Simulation summary

| formula | system | theory | remark | result |
|---|---|---|---|---|
| gas-phase conversion of SiF4 to SiF3NHN(CH3)2 via protonolysis by (CH3)2NNH2 with release of HF | - | PW6B95-D3(BJ)//ωB97X-D3(BJ) | the same calculation in ωB97M-V missed its lab check on activation energies | 298 K activation enthalpy for the singlet channel measured from the separated-reactant asymptote 102.8 kJ/mol |
| gaseous [LiBr]2 | name: lithium bromide dimer | binary-encounter-Bethe (BEB) theory on G0W0 levels//ωB97X-D3(BJ) | not checked against measurements | Maxwellian EII rate coefficient at kT_e = 2 eV 6.3e-16 m³/s; Maxwellian EII rate coefficient at kT_e = 3 eV 4.8e-15 m³/s; Maxwellian EII rate coefficient at kT_e = 5 eV 2.7e-14 m³/s; Maxwellian EII rate coefficient at kT_e = 10 eV 1.2e-13 m³/s |
| clean (11-20) surface of AlN | neutral S atom on N's site, lateral cell size 1.07 nm² | r²SCAN+rVV10 | its k-points omit Γ, so the gap may be too wide; the reference has a trapped carrier, so it depends on that one's depth | highest occupied level of the slab (with S in the fifth atomic layer, relative to vacuum) -3.26 eV; lowest unoccupied level of the slab (with S in the fifth atomic layer, relative to vacuum) -2.53 eV |
| the reaction Hf(N(CH3)2)Cp(NH)* → Hf(N(CH3)2)CpN* + H* on Hf/N-terminated HfN(100) | - | rev-vdW-DF2 | this method missed its lab check; the barrier may be too low, as DFT didn't follow the whole path | forward activation barrier from the adsorbed reactant 1.58 eV |